We ran LDA on Ga2AlN3 [No. 156] and found that its mean electron effective mass is 0.22 electron masses.